Calculations on an O atom (bonded to 1 Ga and 3 Zn; 3.09 Å from the defect) at an O vacancy (charge 0; the missing O was bonded to 1 Ga and 3 Zn; nearest metals Ga at 1.5 Å, Zn at 1.6 Å, Zn at 2.7 Å, Zn at 2.8 Å and Zn at 3.1 Å) in a-GaZnO (Ga:Zn = 1:5) with r2SCAN meta-GGA (remark: such values missed their lab check; a learned potential made the glass) yield a C_Q(¹⁷O) of -2.48 MHz and an asymmetry ηQ of the quadrupole coupling tensor of 0.84.
Calculations on the reaction GaBr2* + F* → GaFBr2(g) at the added Ga atom (originally bonded to 6 F) on (011̄2) surface of GaF₃ with one extra GaF₃ unit (surface area of 2.01 nm² per cell) with r2SCAN+rVV10 (remark: not checked against measurements; a state may be metastable) yield an E_des(etch product) of 2.62 eV.
Calculations on the Mo_Bi defect in rhombohedral dibismuth triselenide (R3̄m, rhombohedral) with r2SCAN+rVV10 with HSE06 band edges (remark: a charge may not be stable; this method missed its lab check) yield a highest stable charge state of 3 e.
Calculations on the (Coᵢ–In_Si) defect complex in elemental silicon-I (charge 0, spin 1, about C3v symmetry, nucleus: Co with 9 Si at 2.46 to 2.80 Å and 1 In at 2.57 Å, part of the defect and with the most spin) with r2SCAN on HSE06 geometries (remark: transition-metal guests' couplings missed their lab check; the orbital term is left out, and may be large; in a test radical the isotropic part was over 25% off the all-electron value) yield a one-third of the trace of the ⁵⁹Co hyperfine tensor of -98.5 MHz and a ⁵⁹Co dipolar hyperfine term A_dip (A∥ = A_iso + 2A_dip) of 8.82 MHz.
Calculations on the etch step (*Ge)(*GeH)2Ge• + XeF2(g) → (*Ge)(*GeH)2GeF + XeF(g) (the dangling bond taking F from XeF2) on H-terminated Ge(110) (one H per surface Ge atom) (simulation cell of 1.36 nm²) with r2SCAN+rVV10 (remark: this method missed its lab check on barriers; no saddle was found; other bonds change too; semilocal DFT tends to lower or remove radicals' barriers; the barrier from the intact adsorbed state is unknown) yield an overall activation energy (maximum energy rise from any state to any later state, desorption included) of 2.35 eV.
Calculations on dissociation of adsorbed CH₃N into CH₂N* and H* on Al-terminated Ni₂Al₃(101̄1) with rev-vdW-DF2 (remark: this method missed its lab check) yield a barrier height from the adsorbed reactant to the transition state of 0.80 eV.
Calculations on wurtzite ZnO with Cd on 8.33% of the cation sites ((0001) film at +2% biaxial strain, one quasi-random Zn44Cd4O48 cell) with GGA-PBEsol (remark: the same calculation in r2SCAN+rVV10 missed its lab check; the gap is narrow, which makes responses unsure) yield a basal-plane high-frequency permittivity ε∞,11, 3 ∥ c of 5.70 and an optical dielectric constant along the c-axis of 5.60.
With LAK on r2SCAN geometries, we obtain for the F-43m phase of GaP with Sn-for-Ga substitution at 6.25% of the Ga positions (doping level 1.5×10²¹ cm⁻³) (without spin-orbit coupling, periodic arrangement of neutral dopant atoms, undoped bulk r2SCAN cell dimensions) (remark: the same calculation in HSE06 missed its lab check) a m*e,opt of the undoped host in the RBA at matched carrier density of 0.431 m_e and a bare plasma frequency ωp of the pristine host under rigid-band n-type doping to the same carrier density of 2.22 eV.
With rev-vdW-DF2 with HSE06 band edges, we obtain for Mn on Zn's site in zinc-blende ZnSe (F-43m) (with the pure elements as reservoirs) (remark: not checked against measurements) a defect formation energy with EF halfway between the VBM and CBM of 0.59 eV and a favored charge state for the Fermi level at the gap center of 0.00 e.
With HSE06 hybrid DFT, we obtain for V_O near the a-ZrO₂/a-Al₂O₃ interface (2.0 Å from interface 1 in a-ZrO₂, coordinated by 3 Zr) (remark: one site in one model; a nearby site is lower; a lower state of another sort isn't counted; not converged with the cell's size; this method missed its lab check) an effective Hubbard correlation energy U of the defect at charge 0 of 0.38 eV.
Calculations on calcium and silicon co-doped zinc blende Al₀.₆₇Sc₀.₃₃N, 2.08 at.% Ca and 2.08 at.% Si on the cation sublattice (zero pressure, one Al₃₀Sc₁₆SiCaN₄₈ SQS) with r2SCAN+rVV10 yield a CN_eff(Al) of 4.0, a mean bond length around Al of 1.911 Å, a CN_eff(Sc) of 4.0, a mean bond length around Sc of 2.073 Å, a CN_eff(Ca) of 4.0 and a mean bond length around Ca of 2.242 Å.
With PBEsol ΔSCF on r2SCAN+rVV10 geometries, we obtain for a surface O atom (bonded to 2 Hf, and to Ta of the adsorbate; 1.2 Å below the adsorbate-free surface's top heavy atom) beside the adsorbed product of the step O-H* + Ta(NMe2)5 → O-Ta(NMe2)4* + HNMe2 on amorphous HfO2 with 6.7 OH per nm² (coverage 0.84 per nm²) (remark: its lab check passed, but had no case like this; one small patch, and a learned potential made the glass; the product may have lower forms) an O 1s BE (vs. E_vac of the adsorbate-free surface, one-point calibration to experiment) of 534.78 eV and an oxygen 1s core-electron binding energy shift (ΔCEBE) from the same level in the substrate of 0.27 eV.